Simulation summary

(111) face of silicon with one chlorine atom bonded to each outermost atom, recoil ejection of Si from the surface, kick along the outward normal to the Si atom, which has 4 Si-Si bonds to the surface and lies 2.83 Å below the highest atom, 1.15 nm² cell at 0 K, one trajectory after a recoil of 14.1 eV by r2SCAN molecular dynamics → max. Si restoring force 5.05 eV/Å, vertical distance risen by Si at the point of strongest force 1.97 Å, outgoing angle θ_out measured from the normal as the Si gets clear of the surface 19 deg, E_kin,∥(Si) on clearing the surface 0.09 eV, kinetic energy of the substrate when Si clears the surface 2.11 eV, max. displacement in the slab as the Si gets clear 0.70 Å